{"formula": "α-quartz SiO2", "sg": "P3221", "case": "C on O's site next to interstitial H, net spin 0 μB at charge +1 and 1 μB at charge 0", "xc": "HISS", "mass-weighted displacement ΔQ between charge states +1 and 0 [amu^½ Å]": 1.79, "largest single-atom relaxation between charge states +1 and 0 [Å]": 0.15}
{"formula": "ZrO2:Sc (18.8 cat%) in the monoclinic P21/c phase with compensating V_O on 4.69% of sites", "case": "cell and ions relaxed to zero stress, single Zr26Sc6O61 SQS cell", "xc": "r²SCAN+rVV10", "density [g cm⁻³]": 5.383, "effective frequency of the polar phonons [cm-1]": 351}
{"formula": "gas-phase ion-pair formation e⁻ + PCl2(OSiMe3) → PCl(OSiMe3)⁺ + Cl⁻ + e⁻", "xc": "PBE0-D3(BJ)//ωB97X-D3(BJ)", "remark": "not checked against measurements", "0 K thermochemical threshold energy [eV]": 7.14}
{"formula": "Si2N2O", "sg": "Cmc2_1", "case": "aluminum replacing silicon, charge 0, spin 1/2, about C1 symmetry, nucleus: O with 2 Si at 1.61 to 1.64 Å, 2.72 Å from the atom with the most spin", "xc": "HSE06 hybrid DFT", "¹⁷O Fermi contact term [MHz]": -3.73, "¹⁷O anisotropic hfi parameter (A∥ − a)/2 [MHz]": -5.18, "electric quadrupole interaction constant eQV_zz/h of O-17 [MHz]": -5.38, "η_EFG": 0.20, "Voronoi atomic spin population ρ [electrons]": 0.027, "atomic s spin population ρs (PAW sphere) [electrons]": 0.001}
{"formula": "[Ru(NO3)(H2O)5]⁺(aq)", "case": "octahedral, singlet, ligand bound by 1 O; ligand, in any protonation state: nitrate", "xc": "B3LYP-D4/C-PCM with no outer waters", "Ru–ligand bond length (O donor) [Å]": 2.075, "distance from Ru to the nearest coordinated water oxygen [Å]": 2.134, "longest Ru–OH2 bond length [Å]": 2.139}
{"formula": "wurtzite-type Al0.83Sc0.17N with yttrium substituted on 4.17% of the cation sites", "case": "stress-free, Al38Sc8Y2N48 SQS supercell, one configuration, monodomain", "xc": "r2SCAN meta-GGA", "remark": "not checked against measurements", "piezoelectric stress constant e33 [C/m2]": 1.89, "piezoelectric stress constant e31 [C/m2]": -0.66, "piezoelectric stress constant e15 [C/m2]": -0.31, "e31,f [C/m2]": -1.51}
{"formula": "amorphous HfO2 with 6.7 OH per nm²", "case": "F atom (bonded to Si) of intact adsorbed SiF4, coverage 0.84 per nm²", "xc": "PBEsol ΔSCF on r²SCAN+rVV10 geometries", "remark": "its lab check passed, but had no case like this; one small patch, and a learned potential made the glass", "F 1s core ionization energy (relative to the vacuum level of the surface with no adsorbate, calibrated using one experimental peak) [eV]": 689.83}
{"formula": "gamma-Cu9Al4", "xc": "r²SCAN+rVV10//rev-vdW-DF2", "formation enthalpy at 298 K including harmonic vibrational contributions [eV/atom]": -0.228}
{"formula": "α-Al2O3", "sg": "R-3c", "case": "La on Al's site, charge +1, spin 1/2, about C1 symmetry, nucleus: La with 10 O at 2.14 to 3.05 Å, part of the defect, 4.12 Å from the atom with the most spin", "xc": "HSE06 hybrid DFT", "remark": "the isotropic part lacks core polarization", "¹³⁹La isotropic hyperfine coupling constant [MHz]": 42.7, "anisotropic ¹³⁹La hyperfine coupling constant b (A∥ = a + 2b) [MHz]": 51.7}
{"formula": "bare ruthenium(0001)", "case": "bis(ethylcyclopentadienyl)ruthenium adsorbed on a full inhibitor layer of hexamethyldisilazane (bound by SiMe3(NHSiMe3) → Si2C6H18N* + ½ H2; 1.9 per nm²), 1.57 nm² periodic slab model", "xc": "r²SCAN+rVV10", "remark": "not checked against measurements", "molecular adsorption energy, E(surface + molecule) − E(surface) − E(molecule) [eV]": -0.71}
{"formula": "MoCl4* → MoCl3* + Cl* on Mo(110) precovered with 5.3 Cl/nm²", "case": "periodic surface cell of 1.12 square nanometres", "xc": "rev-vdW-DF2", "remark": "the layer rearranges into a higher form than its reference, and a lower one may exist; further bonds break past the saddle", "dTS(Mo-Cl), breaking bond [Å]": 3.03, "ν_imag of the transition state (magnitude, slab frozen) [cm-1]": 55, "net Bader charge of the adsorbate at the transition state [e]": -1.34, "ZPE correction to Ea,fwd [eV]": -0.02}
{"formula": "Si in place of one Ti atom 1.0 Å below the Si-terminated C49-TiSi2(021) surface", "case": "axes a < c < b", "xc": "BEEF-vdW on rescaled rev-vdW-DF2 geometries", "remark": "the same calculation in rev-vdW-DF2 missed its lab check on pure metals; the real surface would probably be partly covered by its own adatoms", "energy to replace one titanium atom with silicon using the elemental solids as reservoirs [eV]": 2.74}
{"formula": "a-InGaZnO4 obtained at a quenching rate of 270 K ps⁻¹", "case": "O atom (bonded to 1 In, 1 Ga and 1 Zn; 2.67 Å from the defect) at an O vacancy (charge +2; the missing O was bonded to 2 In and 2 Zn; nearest metals In at 2.2 Å, In at 2.4 Å, Zn at 2.7 Å, Zn at 2.9 Å and Zn at 3.1 Å)", "xc": "r2SCAN meta-GGA", "remark": "not checked against measurements; a learned potential made the glass; without the cell's charged background, about 0.2 eV higher per unit of positive charge; with the core hole its sign may differ", "initial-state chemical shift of the O 1s binding energy from its mean in the defect-free film [eV]": 0.14, "O 1s binding energy shift without final-state effects, relative to the same atom in the absence of the defect [eV]": 0.42}
{"formula": "the reaction Ir(MeCp)(chd)(g) + 9/2 H2(g) → Ir(s) + 6 C2H4(g)", "case": "chd: 1,3-cyclohexadiene", "xc": "r²SCAN+rVV10//rev-vdW-DF2", "remark": "this method missed its lab check, putting depositions too far uphill", "reaction energy without zero-point or thermal corrections [eV]": 0.50, "Gibbs reaction energy at 200 °C, all gases at 1 bar each [eV]": -0.35, "Gibbs reaction energy at 300 °C, all gases at 1 bar each [eV]": -0.63, "Gibbs reaction energy at 400 °C, all gases at 1 bar each [eV]": -0.89}
{"formula": "gas-phase dissociative ionization e⁻ + SiF2(NEt2) → SiF2 + NEt2⁺ (rearranged) + 2 e⁻", "xc": "B2GP-PLYP-D3(BJ)//ωB97X-D3(BJ)", "remark": "not checked against measurements", "0 K thermochemical threshold energy [eV]": 7.14}
{"formula": "rutile (TiO2)", "case": "nickel replacing titanium, chemical potentials referenced to the elemental phases", "xc": "rev-vdW-DF2 with HSE06 band edges", "remark": "not checked against measurements", "defect formation energy at mid-gap [eV]": 7.24, "stable charge state q at midgap EF [e]": -2}